Crystal, Space group, Case, Theory, Result
trigonal LaPdZn, #157, "Hf_La, 1/9 substitution", r2SCAN, density of states within about 0.4 eV of the Fermi energy 0.652 states/eV per atom
cubic LaYAg2, #225, "Pt_Ag, 1/16 substitution", vdW-DF, density of states within about 0.4 eV of the Fermi energy 0.941 states/eV per atom
rhombohedral La8Ir3Te4Se, #166, "neutral V_Ir, 32 atoms per supercell", OFR2, density of states within about 0.4 eV of the Fermi energy 0.788 states/eV per atom
orthorhombic La2InBi5, #65, -, r2SCAN+SOC, density of states within about 0.4 eV of the Fermi energy 0.618 states/eV per atom
trigonal Ni6Cu3Sn2Sb, #164, "Pd_Ni (next to 4 Cu, 1 Sb and 3 Sn), 1/24 substitution", HSE06, density of states within about 0.4 eV of the Fermi energy 0.361 states/eV per atom
hexagonal CoAl6Si2, #189, "Ge_Si, 25% Ge-doped", vdW-DF-C09, density of states within about 0.4 eV of the Fermi energy 0.257 states/eV per atom
tetragonal V2Pt9Ga, #123, -, PBEsol, density of states within about 0.4 eV of the Fermi energy 0.864 states/eV per atom; electron spin polarization in an energy window around EF 48.54 %; maximum site-projected spin moment 1.057 Bohr magnetons
tetragonal InBi, #129, -, HSE06, density of states within about 0.4 eV of the Fermi energy 0.233 states/eV per atom